| crystal | symmetry | case | theory | remark | result |
|---|---|---|---|---|---|
| ordered AuSe0.5S0.5 | Cm | free holes | r2SCAN + spin-orbit coupling | The undoped crystal's own electrons and holes change the coefficient by 10 μV/K or more up to 10¹⁸ per cm³ at 300 K, up to 10¹⁹ at 600 K and up to 10²⁰ at 900 K, and the second set's often at heavier doping and lower temperature too. Those values, of which some even have their sign reversed, hang on the gap, and on giving electrons and holes the same relaxation time. r2SCAN usually makes a gap too narrow. HSE06 gives these bands a gap of 0.55 eV | Seebeck coefficient at 900 K (doping 1e+18 per cm³) -89 μV/K; Seebeck coefficient at 900 K (doping 1e+19 per cm³) -52 μV/K; Seebeck coefficient at 900 K (doping 1e+20 per cm³) 190 μV/K; Seebeck coefficient at 900 K (doping 1e+21 per cm³) 120 μV/K |
| Sn2PO4 | C2 | - | r2SCAN+rVV10 | has imaginary modes; without LO-TO splitting | highest zone-center phonon frequency 1007 cm⁻¹ |